Simulation summary

RbLuPtTeO7 in No. 46 by PBEsol => bulk modulus 147 GPa
ZrRuF8 in Cmmm by r²SCAN+rVV10 => crystallographic density D_x 4.54 g cm⁻³, energy above the convex hull of competing phases 80 meV per atom, E_coh 4.91 eV per atom
Co4ZnGa3 in No. 229, (2 1 1) surface plane by r2SCAN => γ_surf 1.97 J m⁻²
Y5Si3C in No. 193 by r²SCAN+rVV10 => ΔE_f -0.74 eV per atom
Sn3NbTe5 in No. 143 by r²SCAN+rVV10 (remark: the magnetic order is undecided) => net magnetic moment μ 0.05 μ_B/atom
RaAt2 in Fm-3m by r2SCAN => bulk modulus 18 GPa
BaHgGe2O6 in No. 14 by r2SCAN => crystallographic density D_x 5.73 g cm⁻³, energy above the convex hull of competing phases 87 meV per atom, E_coh 4.54 eV per atom
NaFeS2 in No. 122 by a search for other structures (r²SCAN, from learned potentials' guesses) => energy of the lowest-lying other polymorph found by crystal structure prediction with respect to the given structure -7 meV per atom